DFT results

crystal  case  theory  remark  result
amorphous In-Ga oxide (In:Ga = 3:1)  O atom (bonded to 4 In at 2.18 to 2.34 Å), defect-free, quenched sample 1  LAK on r²SCAN geometries  such values missed their lab check; a learned potential made the glass  ¹⁷O quadrupole coupling constant (C_Q) 2.19 MHz
a-In–Ga–Zn–O with cation ratio In:Ga:Zn = 4:1:1  O atom (bonded to 3 In; 3.54 Å from the defect) at an O vacancy holding one H (charge +1; as H on metal; the missing O was bonded to 4 In; nearest metals In at 2.0 Å, In at 2.3 Å, In at 2.6 Å, In at 2.6 Å and In at 3.5 Å)  LAK on r²SCAN geometries  such values missed their lab check; a learned potential made the glass  ¹⁷O quadrupole coupling constant (C_Q) 3.03 MHz
low-density amorphous structure of InGaZnO4 at 5.53 grams per cubic centimetre  O atom (bonded to 2 Ga and 1 Zn; 2.50 Å from the defect) at interstitial H (charge +1; as a hydroxyl; nearest metals In at 2.5 Å, Zn at 2.6 Å, Zn at 2.8 Å, Ga at 2.9 Å and Zn at 3.2 Å)  HSE06 on r²SCAN geometries  such values missed their lab check; a learned potential made the glass  ¹⁷O quadrupole coupling constant (C_Q) 4.96 MHz
a-In–Ga–Zn–O with cation ratio In:Ga:Zn = 1:1:2  O atom (of a hydroxyl; neighbours Zn at 1.89 Å (which has 4 O), Zn at 1.94 Å (4 O), In at 2.29 Å (6 O); H at 1.002 Å; 1.0 Å from the defect) at interstitial H (charge -1; as a hydroxyl; nearest metals Zn at 2.6 Å, Zn at 2.6 Å, Ga at 2.6 Å, Ga at 2.6 Å and In at 2.9 Å)  r²SCAN  such values missed their lab check; a learned potential made the glass; metals trap two of the electrons, and in HSE06 such forms are almost never as stable as charge +1; includes a lasting rearrangement of the glass  ¹⁷O quadrupole coupling constant (C_Q) -4.46 MHz; EFG asymmetry parameter η 0.41